DFT results

According to r2SCAN meta-GGA, Pd₅MgSi [#123] has a magnetic moment per atom of 0.00 μ_B/atom.
According to DFT (PBE), Ag₃Na₃Sb₂ [#164] has a computed band gap of 0.44 eV.
According to r2SCAN meta-GGA, ReLaH₉ [#187] has an incompressibility of 62 GPa, a shear modulus of 38 GPa and a modulus of elasticity of 94 GPa.
At the HSE06 hybrid DFT level, Pt₂Te₃ [#164] shows a computed band gap of 0.00 eV.